Simulation summary

[r2SCAN+rVV10 with HSE06 band edges] F-43m CdTe(110) on Fm-3m K2PdCl6(110): valence band offset of the film with respect to the substrate = 1.98 eV, conduction band offset of the film with respect to the substrate = 1.13 eV
[r2SCAN+rVV10 with HSE06 band edges] Ag(111) on V2O5(001) (shcherbinaite structure): n-type SBH = 0.52 eV
[HSE06+SOC] AlAsP (18.75% P)/germanium heterojunction (substrate: Ge(110)) (remark: this method failed a lab check: barrier for electrons): conduction band offset of the second layer with respect to the first layer = 0.068 eV
[r2SCAN+rVV10 with HSE06 band edges] Bi(0001) on SnO2(110) (rutile structure): n-type SBH = -0.47 eV